Calculated properties

We ran DFT-LDA on Sc-doped wurtzite GaN with Sc on 25% of cation sites ((0001) film at -3% biaxial strain, one quasi-random Ga36Sc12N48 cell) (remark: not checked against measurements) and found that its basal-plane static dielectric constant at fixed strain is 10.22 and its κ33 (static, fixed strain) is 11.60.
We ran DFT-LDA on wurtzite AlN with Be on 2.08% of the cation sites and O on 2.08% of the anion sites (stress-free, one quasi-random Al47BeN47O cell) and found that its basal-plane static dielectric constant at fixed strain is 8.10 and its κ33 (static, fixed strain) is 9.52.
We ran DFT-LDA on Lu-doped wurtzite AlN with Lu on 33.3% of cation sites ((0001) film at +3% biaxial strain, one quasi-random Al32Lu16N48 cell) (remark: not checked against measurements) and found that its basal-plane static dielectric constant at fixed strain is 10.18 and its κ33 (static, fixed strain) is 15.10.
When Sc-doped wurtzite AlN with Sc on 25% of cation sites ((0001) film at -3% biaxial strain, one quasi-random Al36Sc12N48 cell) is calculated with DFT (PBEsol) (remark: not checked against measurements), the basal-plane static dielectric constant at fixed strain is 9.32 and the κ33 (static, fixed strain) is 11.24.
When zinc- and zirconium-codoped wurtzite AlN, with 16.7% and 16.7% of cation sites occupied, respectively (stress-free, one quasi-random Al32Zn8Zr8N48 cell) is calculated with DFT (PBEsol), the basal-plane static dielectric constant at fixed strain is 10.69 and the κ33 (static, fixed strain) is 14.91.
We ran DFT (PBEsol) on wurtzite Al0.67Sc0.33N with Y on 16.7% of the cation sites ((0001) film at +3% biaxial strain, one quasi-random Al24Sc16Y8N48 cell) (remark: not checked against measurements; functionals disagree widely) and found that its basal-plane static dielectric constant at fixed strain is 11.93 and its κ33 (static, fixed strain) is 29.40.
When zinc- and titanium-codoped wurtzite AlN, with 4.17% and 4.17% of cation sites occupied, respectively (stress-free, one quasi-random Al44Zn2Ti2N48 cell) is calculated with HSE06 hybrid DFT, the basal-plane static dielectric constant at fixed strain is 8.16 and the κ33 (static, fixed strain) is 9.88.
We ran r2SCAN meta-GGA on Y-doped wurtzite Al₀.₇₅Sc₀.₂₅N with Y on 2.08% of cation sites (stress-free, one quasi-random Al35Sc12YN48 cell) and found that its basal-plane static dielectric constant at fixed strain is 9.26 and its κ33 (static, fixed strain) is 12.21.
We ran DFT-LDA on zinc- and silicon-codoped wurtzite AlN, with 8.33% and 8.33% of cation sites occupied, respectively ((0001) film at -3% biaxial strain, one quasi-random Al40Zn4Si4N48 cell) (remark: not checked against measurements) and found that its basal-plane static dielectric constant at fixed strain is 8.05 and its κ33 (static, fixed strain) is 9.41.
We ran r2SCAN meta-GGA on wurtzite GaN with Gd on 8.33% of the cation sites ((0001) film at +2% biaxial strain, one quasi-random Ga44Gd4N48 cell) (remark: not checked against measurements) and found that its basal-plane static dielectric constant at fixed strain is 10.97 and its κ33 (static, fixed strain) is 12.14.
We ran DFT-LDA on Gd-doped wurtzite Al₀.₈₃Sc₀.₁₇N with Gd on 12.5% of cation sites (stress-free, one quasi-random Al34Sc8Gd6N48 cell) and found that its basal-plane static dielectric constant at fixed strain is 10.14 and its κ33 (static, fixed strain) is 13.53.
When wurtzite Al0.67Sc0.33N with Lu on 16.7% of the cation sites (stress-free, one quasi-random Al24Sc16Lu8N48 cell) is calculated with DFT (PBEsol), the basal-plane static dielectric constant at fixed strain is 10.72 and the κ33 (static, fixed strain) is 17.15.
We ran r²SCAN+rVV10 on In-doped wurtzite AlN with In on 16.7% of cation sites ((0001) film at -1% biaxial strain, one quasi-random Al40In8N48 cell) (remark: not checked against measurements) and found that its basal-plane static dielectric constant at fixed strain is 8.23 and its κ33 (static, fixed strain) is 9.59.
We ran DFT (PBEsol) on wurtzite AlN with B on 16.7% of the cation sites ((0001) film at 0% biaxial strain, one quasi-random Al40B8N48 cell) (remark: not checked against measurements) and found that its basal-plane static dielectric constant at fixed strain is 8.98 and its κ33 (static, fixed strain) is 10.50.
When In-doped wurtzite GaN with In on 8.33% of cation sites ((0001) film at -1% biaxial strain, one quasi-random Ga44In4N48 cell) is calculated with r2SCAN meta-GGA (remark: not checked against measurements), the basal-plane static dielectric constant at fixed strain is 9.61 and the κ33 (static, fixed strain) is 10.84.
We ran HSE06 hybrid DFT on zinc- and titanium-codoped wurtzite Al₀.₆₇Sc₀.₃₃N, with 8.33% and 8.33% of cation sites occupied, respectively (stress-free, one quasi-random Al24Sc16Ti4Zn4N48 cell) and found that its basal-plane static dielectric constant at fixed strain is 10.15 and its κ33 (static, fixed strain) is 15.53.